Calculated properties

We ran a mean-field microkinetic model on rev-vdW-DF2 (worse than guessing on published processes) on thermal ALD of Ir on Ir(111) from IrCl(CO)3, then Zn(C2H5)2 (doses: 10 Pa for 2 s then 100 Pa for 10 s, with 5 s purges) (remark: this model missed its lab check; the model has no sink for the precursor's carbon, so any that stays limits growth; whether it grows is reversed if a metal atom can join or leave the film with one halogen; no growth of Ir, with solid C favoured; that may be false, as this functional puts deposition too far uphill) and found that its net growth per cycle of iridium at a deposition temperature of 100 °C is 0.13 atoms/nm².